Simulation summary

- CaZnPtGe2 (I-4m2): r²SCAN formation enthalpy -0.61 eV per atom
- CaAgGa3 (I-4m2), same cell size and shape as CaMgGa3: r²SCAN mean NN distance 2.728 angstrom, mean bond length between the Ag site and its 8 nearest neighbours 2.828 angstrom
- V2NiPd5 (I4/mmm): r2SCAN+rVV10 (remark: doubtful) DOS within ~0.4 eV of EF 0.922 states/eV per atom, electron spin polarization in an energy window around EF 74.54 %, largest single-site spin moment (m_max) 1.738 μ_B, ΔH_mix relative to VPd3 (Pm-3m) and VNi3 (Pm-3m) 27.86 meV/atom
- Ag4SiGeTe6 (Cm): r²SCAN max. Γ phonon freq. (computed cell) 354.5 cm-1, ΔH_mix relative to Ag2GeTe3 (Imm2) and Ag2SiTe3 (Imm2) -1.279 meV/atom
- AlSb (P63/mmc): r2SCAN+D3(BJ) (remark: doubtful: it includes the strain energy of another functional's geometry) formation enthalpy 0.01 eV per atom; vs experimental value: AlSb (F-43m): formation enthalpy = -50.4 kJ/mol (298 K)
- iron palladium (I41/amd), +1% (001) biaxial strain, out-of-plane dimension fixed: r²SCAN DOS within ~0.2 eV of EF 0.920 states/eV per atom, average vF 3.107 10⁵ m/s, electron spin polarization in an energy window around EF -72.56 %, largest single-site spin moment (m_max) 3.299 μ_B, total energy per atom referenced to zero strain 3.264 meV/atom, mean in-plane stress σ∥ (positive = tensile) 3.654 GPa; vs experimental value: unstrained FePd (CuAu type, P4/mmm): ordered moment = 2.9 μB (for Fe, ordered state)
- TaWAs2 (Imm2): PET-OMAD-S (machine-learned potential) bulk modulus 195 GPa
- MgHfZnGa (Pmmm), same cell size and shape as MgTiZnGa: r²SCAN mean NN distance 2.769 angstrom, mean bond length between the Hf site and its 12 nearest neighbours 2.832 angstrom
- Au2SnSb (R-3m), (11-20) in-plane biaxial strain of -0.75%: r²SCAN lowest zone-centre optic mode frequency (negative when imaginary) 80.70 cm-1
- Mo2W7 (P-3m1), same cell size and shape as Ti2W7: HSE computed energy gap 0.00 eV
- WAlSe4 (C2/m): GGA-PBEsol (remark: without LO-TO splitting) highest-frequency Γ mode without LO–TO splitting 344 cm-1
- Ir3Mg (Cmmm): HSE12 lowest zone-centre optic mode frequency (negative when imaginary) 42.37 cm-1